Q: What does RPBE//r2SCAN+rVV10 give for the reaction SiH4(g) → SiH3* + H* (dissociative adsorption) at neighbouring atoms of two dimers in one row (bare Si and bare Si) on otherwise hydrogen-covered silicon (001)-(2×1) surface (surface cell area 2.36 nm²) (remark: r2SCAN+rVV10 missed its lab check on barriers; the saddle may be that of another motion)?
A: The activation barrier relative to the adsorbed state is 0.02 eV, the apparent barrier referenced to separated reactants is 0.13 eV, the energy barrier of the reverse step is 2.21 eV and the max(Ej − Ei) over all states i and later states j of the reaction path is 0.13 eV.

Task: estimate the rev-vdW-DF2//r2SCAN+rVV10 result for the reaction O-Ru(EtCp)* + H2 → O-RuH* + EtCpH (co-reactant's ligand exchange; following O-H* + Ru(EtCp)(dmpd) → O-Ru(EtCp)* + Hdmpd; the grafted Ru is bonded to one O and one OH of the surface; dmpd = 2,4-dimethylpentadienyl) on α-cristobalite SiO2(101) with 4.9 single silanols per nm² (1.63 nm² cell) (remark: r2SCAN+rVV10 missed its lab check on barriers; a higher saddle may lie on the way; a lower path may exist; a spin crossing wasn't calculated; the products lie above the transition state; the reference surface relaxed to a lower form; the saddle covers only part of the step).
Answer: activation barrier relative to the adsorbed state 0.29 eV, apparent barrier referenced to separated reactants -0.09 eV and overall energy barrier including desorption (largest rise from any state to a later one) 3.69 eV